First-principles data

1. monoclinic CoAuCu2Sn4 (No. 10), biaxial ε_∥ = -3%, (001) plane: DFT-PBE density of states within about 0.2 eV of the Fermi level 0.497 states/eV per atom
2. tetragonal HfSiTe (No. 129): optB88-vdW lowest optical phonon at the zone centre (negative if imaginary) 62.66 cm⁻¹
3. orthorhombic Si2GeO6 (No. 21), biaxial ε_∥ = +2%, (001) plane: rigid-ion Morse (force field) volume 15.1 Å³ per atom
4. hexagonal LaSb2As3 (No. 187): revPBE (remark: doubtful) density of states within about 0.2 eV of the Fermi level 0.341 states/eV per atom
5. rhombohedral V2IrNiSi2 (No. 160): PET-OMat-S (machine-learned potential) formation energy -0.47 eV per atom
6. trigonal Cd2AsBr (No. 156): MACE-MPA-0 (machine-learned potential) lowest optical phonon at the zone centre (negative if imaginary) 27.54 cm⁻¹
7. Mo2SeS3, sheet, +0.8% biaxial strain in its plane: DFT (LDA) (remark: doubtful) electron affinity 4.14 eV
8. LaTaN2F2 (Cmc21), +1.12% shear strain between [001] and [010]: DFT-PBE theoretical band gap 2.34 eV
9. K3Sr (Pm-3m): MACE-MPA-0 (machine-learned potential) shear modulus (Hill average) 1.77 GPa, Young's modulus (Hill average) 4.64 GPa, elastic constant C11 5.57 GPa, elastic constant C12 3.42 GPa, elastic constant C44 2.46 GPa, Poisson's ratio (Hill average) 0.313
10. monoclinic Pb3Ge5 (No. 8): DFT-r2SCAN density of states at the Fermi level 0.169 states/eV per atom
11. La2YLuO6 (P3m1): revTPSS theoretical band gap 3.54 eV
12. trigonal In2ScAlO4 (No. 164): SevenNet-0 (machine-learned potential) volume 13.8 Å³ per atom